Calculated properties

| formula | symmetry | system | theory | remark | defect formation enthalpy ΔH_f [eV] |
|---|---|---|---|---|---|
| SrFeRhAs2 | I-4m2 | neutral Rh-on-Fe antisite, 25-atom cell, from the pure elements | MS-B86bl | doubtful: it includes the strain energy of another functional's geometry | -1.10 |
| Li2PbSnS2Se2 | C2, no. 5 | neutral H_i, 32-atom supercell, referenced to the pure elements | PET-OMAD-S (machine-learned potential) | - | 0.49 |
| BeInAlSe4 (beryllium indium aluminum selenide) | I-4, no. 82 | neutral Vac_Be, 56-atom supercell, referenced to the pure elements | r²SCAN | - | 3.35 |
| InGa6P3As4 | R3m, no. 160 | neutral Vac_Ga (site 3 of 6), 42-atom supercell, referenced to the pure elements | GGA-PBEsol | doubtful: it relaxed to a cell whose proportions differ from the given one's by over 8% | 3.12 |
| ScIn6GaN8 (scandium indium gallium nitride) | C2/m, no. 12 | neutral Vac_N (site 3 of 4), 32-atom supercell, referenced to the pure elements | HSE | doubtful: it includes the strain energy of another functional's geometry | 2.36 |
| MgZn5O6 (magnesium zinc oxide) | P-4m2, no. 115 | neutral H_i, 48-atom supercell, referenced to the pure elements | MACE-MPA-0 (machine-learned potential) | - | 0.80 |
| intermetallic Sc2NiIn8 | P4/mmm, no. 123 | neutral B_i, 33-atom supercell, referenced to the pure elements | GGA-PBEsol | - | 2.00 |
| tantalum tetrachloride | C2/m, no. 12 | neutral Vac_Cl (site 2 of 3), 40-atom cell, Cl-rich growth conditions | GGA-PBEsol | doubtful: it includes the strain energy of another functional's geometry | 3.29 |
| RbBe2F5 (rubidium beryllium fluoride) | C2, no. 5 | neutral Vac_Be, 32-atom supercell, referenced to the pure elements | r²SCAN | - | 12.11 |
| Sc4AsBi3 | Cmmm, no. 65 | neutral Vac_Bi (site 1 of 2), 32-atom supercell, referenced to the pure elements | GGA-PBEsol | - | 2.31 |
| intermetallic Nb2CuSn | P4/mmm, no. 123 | neutral Vac_Cu, 32-atom supercell, referenced to the pure elements | r²SCAN+SOC | doubtful: it includes the strain energy of another functional's geometry | 1.71 |
| TiNb4TaC6 (titanium niobium tantalum carbide) | P1, no. 1 | neutral Vac_Nb (site 4 of 4), 36-atom supercell, referenced to the pure elements | MACE-MPA-0 (machine-learned potential) | - | 4.93 |
| MgHg2STe2 | Cm, no. 8 | neutral Vac_Hg (next to 2 S and 2 Te), 36-atom supercell, referenced to the pure elements | BEEF-vdW | doubtful: it includes the strain energy of another functional's geometry | 1.00 |
| intermetallic SrCu12 | C2/m, no. 12 | neutral Cu_i, 26-atom cell, Cu-rich growth conditions | BEEF-vdW | doubtful: it includes the strain energy of another functional's geometry | 2.28 |
| intermetallic ScHf3Zn8 | P3m1, no. 156 | neutral Zn_Hf (next to 3 Hf, 1 Sc and 12 Zn), 36-atom supercell, referenced to the pure elements | r²SCAN+SOC | doubtful: it includes the strain energy of another functional's geometry | 0.39 |
| Zr10Ga6C (zirconium gallium carbide) | P-31m, no. 162 | neutral Vac_Zr (site 1 of 3), 34-atom supercell, referenced to the pure elements | r²SCAN | - | 3.01 |